First-principles data

crystal & system & method & remark & result \\
\hline
amorphous InZnO_x (In/Zn = 1/5) & O atom (neighbours Zn at 1.88 Å (which has 4 O), Zn at 1.98 Å (4 O), Zn at 2.12 Å (4 O), In at 2.30 Å (6 O)), defect-free, quenched sample 3, 1 eV broadening, energy scale calibrated to ZnO's measured peak & r2SCAN with a full core hole & such values missed their lab check; a learned potential made the glass & onset of the O K-edge absorption (where the cross-section reaches 0.25 Mb) 531.48 eV; centroid of the O K-edge absorption (over 528 to 548 eV) 538.61 eV; peak energy of the O K-edge absorption (1st of 4 peaks) 534.1 eV; peak energy of the O K-edge absorption (2nd of 4 peaks) 536.9 eV; peak energy of the O K-edge absorption (3rd of 4 peaks) 541.0 eV; peak energy of the O K-edge absorption (4th of 4 peaks) 544.9 eV \\
Si dangling bond (backed by two C and one N) with B substituted for the Si, near the interface of nitrided SiO2 on 4H-SiC(11-20) & 0.7 Å into the 4H-SiC from interface 1 & HISS & one site in one model; one charge is only metastable; the same calculation in HSE06 missed its lab check & transition level above valence band of 4H-SiC (0/-1) 3.89 eV; transition level above valence band of 4H-SiC (-1/-2) 4.37 eV \\
formation of cyclo[CH2CH2CH2CH2CH]* and H* from cyclo[CH2CH2CH2CH2CH2]* on the RuAl(110) facet with Al/Ru termination & - & harmonic transition-state theory on rev-vdW-DF2 & this method missed its lab check on barriers & log10 of the forward rate constant in s⁻¹ (200 °C) 6.6; log10 of the forward rate constant in s⁻¹ (300 °C) 7.6; log10 of the forward rate constant in s⁻¹ (400 °C) 8.4; log10 of the backward rate constant in s⁻¹ (300 °C, per site at unit coverages) 5.6; log10 of the reaction probability per collision from the gas (300 °C) -2.5 \\
bare GaAs(110) & S atom (bonded to 2 H, and to Ga of the surface) of intact adsorbed H2S, coverage 0.74 per nm² & PBEsol ΔSCF on r2SCAN+rVV10 geometries & its lab check passed, but had no case like this & core-level S 2p3/2 binding energy (from the vacuum level of the adsorbate-free surface, calibrated to one measured line) 168.42 eV \\